At the r2SCAN meta-GGA level, Ir self-diffusion along the coincidence interface of Ir(111) with TiN(001) (16:11 coincidence cell, rotation angle 4.3°, TiN strained by 3.6% and 0.3%) (remark: this method missed its lab check; an idealized interface) shows an E$_m$^vac along [-101] for Ir of 1.69 eV, an E$_m$^vac along [1-21] for Ir of 1.69 eV, an Ir SIA migration energy along [-101] of 1.38 eV and an Ir SIA migration energy along [1-21] of 1.38 eV. According to HSE06 ΔSCF on r2SCAN+rVV10 geometries, a surface O atom (bonded to C and Si; 0.8 Å below the surface's top heavy atom; one of 4 alike) of (101) facet of SiO$_2$ in the α-cristobalite phase capped with 4.9 OCH$_3$ per nm² (remark: its lab check passed, but had no case like this) has an O 1s core ionization energy (vacuum-level reference, calibrated using one measured peak) of 537.03 eV and a binding energy offset of the oxygen 1s photoemission peak from the substrate's own peak of 0.23 eV.